We ran r²SCAN+rVV10 on PuTl2GeTe4 in P2/m and found that its ΔHf is -0.6 eV/atom. We ran r²SCAN+rVV10 on C13H10Cl5NO in P-1 and found that its ΔHf is -0.2 eV/atom. When τ-manganese aluminum is calculated with r²SCAN, the ΔHf is -0.3 eV/atom. Measurements on MnAl (phase not stated) find a formation enthalpy of -43.4 kJ/mol. When VBAsO in P4/nmm is calculated with r²SCAN, the ΔHf is -0.6 eV/atom.